We ran HSE06 on an added N atom (bonded to 2 H at 1.00 to 1.01 Å and 1 Si at 1.71 Å; 0.3 Å into the amorphous SiO2 from the Si/SiO2 interface at the channel's upper face) at a Si dangling bond (backed by two Si and one O) with added NH2 (charge 0; 0.2 Å into the amorphous SiO2 from the Si/SiO2 interface at the channel's upper face) in a stack of HfO2/SiO2 gate stack on Si(001) (remark: one small model of the interface) and found that its q_N (IAO, ground state) is -0.91 e. We ran rev-vdW-DF2 on the band of the umbrella of CH3 bonded to Si (3 modes per cell) at the reacting site before the step O-SiMe3* + Si2Cl6 → O-Si(SiCl3)Cl2* + SiMe3Cl (earlier: SiMe3(NMe2) binds at O-H and loses NMe2 as HNMe2; SiCl3 = trichlorosilyl) on low-cristobalite SiO2(101) (single-silanol coverage: 4.9 nm⁻²) (A_cell = 1.6 nm²) (remark: not checked against measurements) and found that its IR band intensity per simulation cell (electric field along the surface normal) is 17 km/mol. We ran r²SCAN ΔSCF on r²SCAN+rVV10 geometries on a surface Hf atom (bonded to 3 O and 3 F, and to S of the adsorbate; 2.7 Å below the adsorbate-free surface's top heavy atom) beside intact adsorbed H2S on amorphous HfO2 with 6.7 F per nm² (coverage 0.84 per nm²) (remark: its lab check passed, but had no case like this; one small patch, and a learned potential made the glass; the surface is metastable, as it has a lower form; its calibration, in a metal, may not carry over; less sure for a transition metal in a compound) and found that its Hf 4f7/2 BE (vs. E_vac of the adsorbate-free surface, one-point calibration to experiment) is 22.57 eV. When H2* on Rh(111) bearing 2.5 pre-adsorbed N,N′-dimethylacetamidinate (Me-amd) ligands per nm² (1.57 nm² cell, Me-amd: N,N'-dimethylacetamidinate) is calculated with optB88-vdW//rev-vdW-DF2 (remark: the same calculation in rev-vdW-DF2 missed its lab check on clean surfaces; it may split as it lands; the clean surface's cell may differ in width), the adsorption energy difference from the bare surface (positive if weaker) is 0.10 eV. When an O atom (bonded to 1 In and 3 Zn; 3.04 Å from the defect) at interstitial H (charge +1; as a hydroxyl; nearest metals Zn at 2.2 Å, In at 2.5 Å, In at 2.7 Å, Zn at 2.8 Å and Zn at 2.9 Å) in amorphous In-Zn oxide (In:Zn = 1:2) is calculated with HSE06 on r²SCAN geometries (remark: such values missed their lab check; a learned potential made the glass), the ¹⁷O quadrupole coupling constant (C_Q) is -2.42 MHz. When an O vacancy near the Al2O3/As-terminated In0.5Ga0.5As(001) interface (5.2 Å into the amorphous Al2O3 from interface 1, the upper (001) face of In0.5Ga0.5As terminated in arsenic, at a site bonded to 3 aluminum atoms) is calculated with HISS (remark: one site in one model; not converged with the cell's size; a lower structure may be missing; the same calculation in HSE06 missed its lab check), the U_eff = E(q+1) + E(q−1) − 2E(q) at q = +1 is -0.14 eV. When Co on In's site in ZnInGaO4 in R3m (ordered model, charge +1, 1 unpaired electron, no free-carrier scattering, 1e20 defects/cm³, averaged over directions) is calculated with HSE06 (partly with r²SCAN force constants) + T-matrix and Boltzmann transport (remark: the same calculation in r2SCAN missed its lab check on dopants that give free carriers; the defect's scattering is probably a little low; leaves out scattering by the defect's spin or reorientation; the change in the bonds probably reaches beyond the atoms calculated; the real, disordered material conducts heat much less well), the LTC at 300 K with the defect modelled solely by changes in interatomic force constants is 22.3 W/m-K. When the reaction HI(g) → I(surface) + 1/2 H2(g) on initially bare Ru(10-10), after adsorbing 6.5 I per nm² (0.92 nm² cell) is calculated with RPBE//r²SCAN+rVV10 (remark: r2SCAN+rVV10 missed its lab check; its electronic state is in doubt; r2SCAN+rVV10's magnetism here may be an artefact), the mean energy of reaction for building up this coverage from zero is -1.57 eV. We ran DD-RSH-CAM on a Pt interstitial defect (Pt_{i}) in magnesium cadmium telluride Mg3CdTe4 in P-43m (ordered alloy) (remark: a lower state may be missing; this method missed its lab check on levels) and found that its no-phonon line energy for electron trapping by the defect in charge state +1 is 2.46 eV, its relaxation energy for electron capture in charge state +1 is 0.41 eV, its ⟨ħω⟩ (e⁻ capture, initial q = +1) is 22 meV, its Huang–Rhys factor S (lower bound, electron capture, q = +1) is 19.1, its classical NMP barrier (e⁻ capture, initial charge state +1) is 2.52 eV and its PL band maximum ħω_max for radiative capture of a CBM electron in charge state +1 is 2.04 eV. We ran harmonic transition-state theory on rev-vdW-DF2 on Pt(CH3)2(CO)* → Pt(CH3)2* + CO* on Pt(111) (remark: this method missed its lab check on barriers) and found that its log10 of the forward rate constant in s⁻¹ at 200 °C is 9.9, its log10 of the forward rate constant in s⁻¹ at 300 °C is 10.4, its log10 of the forward rate constant in s⁻¹ at 400 °C is 10.7 and its 300 °C reverse rate constant per site at unit coverages, log10(k/s⁻¹) is 7.4. When an F atom (in F5W; bonded to W; one of 5 alike) of reacted WF6 (split into F5W (on N) and F (on Si)) on F- and NH-terminated amorphous Si3N4 (4.3 and 4.3 per nm², respectively) (θ = 0.86 nm⁻²) is calculated with PBEsol ΔSCF on r²SCAN+rVV10 geometries (remark: its lab check passed, but had no case like this; one small patch, and a learned potential made the glass; the surface is metastable, as it has a lower form; other products may be lower; less sure, as electrons probably drifted into a level that the hole pulls down), the F 1s BE (vs. E_vac of the adsorbate-free surface, one-point calibration to experiment) is 690.68 eV. When a Ga atom (bonded to 4 O at 1.80 to 1.94 Å) in amorphous In-Ga-Zn oxide (In:Ga:Zn = 1:2:1) (defect-free, quenched sample 6) is calculated with r2SCAN (remark: such values missed their lab check; a learned potential made the glass), the ⁷¹Ga quadrupolar coupling constant C_Q is -21.5 MHz and the quadrupolar asymmetry parameter ηQ is 0.87. When the second intermediate in the aqueous cleavage of the Ge-Ge bond of Ge(OH)2F-GeH3 (a cluster model of germanium) by HF (3 further explicit waters, etchant at 1 mol/L, associative path; at this point: with the bond broken and a new group on the center) is calculated with B3LYP-D4/C-PCM, the Ge-Ge bond distance (bond to the leaving group) is 4.286 Å. We ran r²SCAN+rVV10//rev-vdW-DF2 on CH3CH(CH2)CH3(ads) → CH3C(CH2)CH3(ads) + H(ads) on Al-terminated NiAl(100) (remark: the same calculation in rev-vdW-DF2 missed its lab check; the barrier may be too low, as DFT didn't follow the whole path) and found that its ETS − EIS, with the adsorbed reactant as initial state is 0.78 eV. When the etch step (*Ge)2Ge(OH)2 + H2O(g) → (*Ge)Ge(OH)3 + *GeH (H2O breaking the Ge-Ge back bond; once the site has reacted with 1 H2O) on Ge(100)-(2×1):H with one H per dimer atom (1.28 nm² slab model) is calculated with transition-state theory on RPBE//r²SCAN+rVV10 (remark: r2SCAN+rVV10 missed its lab check on barriers), the log10 of the reaction rate per free site in s⁻¹ from the gas phase at 1 Torr and 25 °C is -20.1, the log10 of the reaction rate per free site in s⁻¹ from the gas phase at 1 Torr and 250 °C is -10.3, the log10 of the reaction rate per free site in s⁻¹ from the gas phase at 1 Torr and 600 °C is -4.9 and the log10(k/s⁻¹) for barrier crossing from the adsorbed state at 25 °C is -12.2. We ran HSE06 (relaxed in HSE06) on O-site vacancy in amorphous quaternary In–Ga–Zn–O, In:Ga:Zn = 10:1:1 (EF at the CBM, referenced to ½O2) (remark: a learned potential made the glass; not checked against measurements) and found that its σEf at the most stable site, over samples, q = +2 is 0.17 eV. When a F interstitial defect (F_{i}) in cubic indium oxide (net spin moment: 1 μB for charge 0, 0 μB for charge -1) is calculated with DD-r²SCAN (remark: one vibration describes it poorly; from an extrapolated curve; such barriers missed their lab check, and real ones can be far lower), the Marcus activation energy for electron capture by the defect in charge state 0 is 0.03 eV. When Na on Cu's site next to interstitial H in Cu2O in Pn-3m (charge +1, C1 symmetry, local vibrational mode: the 3rd highest of 6, a bend or wag of H across its bond to O) is calculated with PBEsol at r²SCAN's lattice (remark: the structure may be metastable in r2SCAN), the harmonic wavenumber is 741 cm⁻¹. When the reaction cyclo[C(CH)CCCHCH]* → cyclo[CCCCHCH]* + CH* on Al-terminated D023-ZrAl3(110) is calculated with RPBE//rev-vdW-DF2, the ETS − EIS, with the adsorbed reactant as initial state is 1.83 eV. When an ordered monolayer of the aminosilane C16H37NSi (O-H* + R-SiMe2(NMe2) → O-SiMe2R* + HNMe2, R = dodecyl) on Si(111), with one OH on each top Si atom (areal density 2.23 nm⁻², 2-molecule supercell) is calculated with rev-vdW-DF2 (remark: not checked against measurements), the SAM formation energy per molecule vs the unfunctionalized surface and gas-phase precursor (negative if exothermic) is -1.55 eV and the ΔE_rxn per unit area (vs uncoated surface + gas, negative if exothermic) is -3.5 eV/nm². When a surface O atom (bonded to 3 Zn; 2.7 Å below the adsorbate-free surface's top heavy atom) beside intact adsorbed iPrOH on fluorinated ZnO(10-10) surface of wurtzite, 11.9 F per nm² (θ = 0.75 nm⁻²) is calculated with r²SCAN+rVV10 (remark: the surface is metastable, as it has a lower form; a bond of the surface opens), the shortest O-Zn bond distance is 1.88 Å and the longest O–Zn bond is 1.91 Å. We ran r²SCAN+rVV10//rev-vdW-DF2 on the reaction NiCp(NO)* → Ni(cyclo[CCHCHCHCH])(NO)* + H* on Si-terminated NiSi2(111) precovered with 15.6 Si per nm² (lateral cell area: 1.15 nm²) (remark: the same calculation in rev-vdW-DF2 missed its lab check on clean surfaces' barriers; the surface itself rearranges) and found that its ETS − EIS, with the adsorbed reactant as initial state is 2.02 eV, its transition-state energy relative to the gas-phase reactant is 0.44 eV and its ETS(covered) − ETS(clean), both relative to the gas phase is 0.88 eV. When the complex formed by a C antisite on the Si site and a substitutional Ga impurity at the Si site (C_{Si}–Ga_{Si}) in 4H-silicon carbide (4H, q = -1, Si site with 4 C at 1.89–1.90 Å and Si site with 4 C at 1.88–1.89 Å) is calculated with r2SCAN, the q_Bader(C) for one atom 3.1 Å from the defect center (higher of 2 distinct values at this distance) is -2.06 e, the average Bader charge of 2 Si atoms 3.5 Å from the defect center is 2.77 e, the Q_Si (Bader, single atom at r = 3.9 Å from the defect centre) is 2.79 e, the average Bader charge of 2 Si atoms 4.0 Å from the defect center is 2.74 e, the Q_Si (Bader, single atom at r = 4.1 Å from the defect centre) is 2.77 e and the Q_Si (Bader, single atom at r = 4.5 Å from the defect centre) is 2.74 e. When the metal atom (of those within 4 Å) whose 1s level changes most at an O vacancy (charge +2) in Ga2O3 in the amorphous state is calculated with LAK on r²SCAN geometries (remark: such values missed their lab check; a learned potential made the glass; some sites aren't minima in HSE06; some sites include a lasting rearrangement of the glass), the mean absolute ⁷¹Ga quadrupolar coupling constant C_Q over 39 sites where that atom is Ga is 24.1 MHz, the minimum magnitude of C_Q(⁷¹Ga) over 39 such Ga sites is 9.6 MHz, the magnitude of the strongest ⁷¹Ga NMR quadrupolar coupling C_Q among 39 such Ga sites is 53.4 MHz, the standard deviation (1σ) of the magnitude of the ⁷¹Ga quadrupolar coupling constant C_Q over 39 sites where that atom is Ga is 10.5 MHz, the mean absolute ⁷¹Ga quadrupolar coupling constant C_Q for the 24 GaO_4 sites is 26.6 MHz and the mean absolute ⁷¹Ga quadrupolar coupling constant C_Q for the 14 GaO_5 sites is 19.7 MHz.